Calculated properties

[PBEsol+U] monoclinic Ba2MnO3 (C2/c), neutral O_i, supercell of 24 atoms (remark: not the ground state): net spin magnetization integrated over the cell = 18 Bohr magnetons, highest spin moment of any atom = 4.532 Bohr magnetons